DFT results

We ran CCSD(T)//ωB97X-D3(BJ) on dissociative electron attachment to gas-phase CF$_{3}$CF=CH$_{2}$ giving H⁻ + CF$_{3}$CFCH (parent molecule: 2,3,3,3-tetrafluoropropene) (remark: not checked against measurements) and found that its reaction threshold energy from thermochemistry at 0 K is 4.21 eV.

When the gas-phase dissociative electron attachment e⁻ + GeMe3(StBu) → GeMe3 + StBu⁻ is calculated with ωB97M-V//ωB97X-D3(BJ) (remark: not checked against measurements), the reaction threshold energy from thermochemistry at 0 K is 1.35 eV.

When O⁻ production by DEA to gas-phase MoOFCl with MoFCl as the neutral fragment is calculated with r2SCAN-D4//ωB97X-D3(BJ) (remark: not checked against measurements), the reaction threshold energy from thermochemistry at 0 K is 5.35 eV.

When F atom elimination from C$_{2}$H$_{3}$F upon gas-phase electron capture to leave the C$_{2}$H$_{3}$⁻ anion (parent molecule: fluoroethylene) is calculated with B2GP-PLYP-D3(BJ)//ωB97X-D3(BJ) (remark: not checked against measurements), the reaction threshold energy from thermochemistry at 0 K is 4.65 eV.

We ran PBE0-D3(BJ)//ωB97X-D3(BJ) on the gas-phase dissociative ionization e⁻ + InMeEt → InEt⁺ + CH3 + 2 e⁻ (remark: not checked against measurements) and found that its reaction threshold energy from thermochemistry at 0 K is 8.00 eV.

We ran CCSD(T)//ωB97X-D3(BJ) on the RuF⁺ + Cl + 2e⁻ channel in electron ionization of gaseous RuFCl (remark: not checked against measurements) and found that its reaction threshold energy from thermochemistry at 0 K is 12.50 eV.

When the gas-phase ion-pair formation e⁻ + HCOOH → O2CH⁺ (rearranged) + H⁻ + e⁻ (parent molecule: formic acid) is calculated with PBE0-D3(BJ)//ωB97X-D3(BJ) (remark: not checked against measurements), the reaction threshold energy from thermochemistry at 0 K is 11.61 eV.

When the gas-phase dissociative ionization e⁻ + Zr(vinyl)(OMe)3 → Zr(vinyl)(OMe)2⁺ + OCH3 + 2 e⁻ is calculated with ωB97M-V//ωB97X-D3(BJ) (remark: not checked against measurements), the reaction threshold energy from thermochemistry at 0 K is 10.62 eV.

We ran B2GP-PLYP-D3(BJ)//ωB97X-D3(BJ) on the gas-phase dissociative ionization e⁻ + Ru(acac)(cod) → Ru(acac) + cod⁺ + 2 e⁻ (acac: acetylacetonato, cod: 1,5-cyclooctadiene) (remark: not checked against measurements; a ground state's spin is unsure) and found that its reaction threshold energy from thermochemistry at 0 K is 12.75 eV.

We ran PBE0-D3(BJ)//ωB97X-D3(BJ) on the reaction SnH$_{2}$Br(g) + e⁻ → SnH$_{2}$⁺(g, loosely bound complex) + Br(g) + 2e⁻ (remark: not checked against measurements) and found that its reaction threshold energy from thermochemistry at 0 K is 10.18 eV.

When the gas-phase ion-pair formation e⁻ + SnPhCl3 → SnPhCl2⁺ + Cl⁻ + e⁻ is calculated with B2GP-PLYP-D3(BJ)//ωB97X-D3(BJ) (remark: not checked against measurements), the reaction threshold energy from thermochemistry at 0 K is 7.58 eV.

When the gas-phase dissociative electron attachment e⁻ + Hdmamp → dmamp + H⁻ (parent molecule: 1-dimethylamino-2-methyl-2-propanol, dmamp: 1-dimethylamino-2-methyl-2-propoxyl radical) is calculated with r2SCAN-D4//ωB97X-D3(BJ) (remark: not checked against measurements), the reaction threshold energy from thermochemistry at 0 K is 3.37 eV.

When the gas-phase ion-pair formation e⁻ + SiH3(Me-amd) → SiH2(Me-amd)⁺ + H⁻ + e⁻ (Me-amd: N,N'-dimethylacetamidinato) is calculated with B2GP-PLYP-D3(BJ)//ωB97X-D3(BJ) (remark: not checked against measurements), the reaction threshold energy from thermochemistry at 0 K is 7.61 eV.

When the gas-phase dissociative ionization e⁻ + MoOCl(OMe) → MoO(OMe)⁺ + Cl + 2 e⁻ is calculated with ωB97M-V//ωB97X-D3(BJ) (remark: not checked against measurements), the reaction threshold energy from thermochemistry at 0 K is 11.96 eV.

We ran ωB97M-V//ωB97X-D3(BJ) on AlS(g) + e⁻ → Al(g) + S⁻(g) (remark: not checked against measurements) and found that its reaction threshold energy from thermochemistry at 0 K is 2.03 eV.

When the gas-phase dissociative electron attachment e⁻ + HfF4(NMe3) → HfF3(NMe3) + F⁻ is calculated with r2SCAN-D4//ωB97X-D3(BJ) (remark: not checked against measurements), the reaction threshold energy from thermochemistry at 0 K is 3.72 eV.